Calculated properties

AsTe [Fm-3m] | revTPSS | average volume per atom: 25.3 Å³ per atom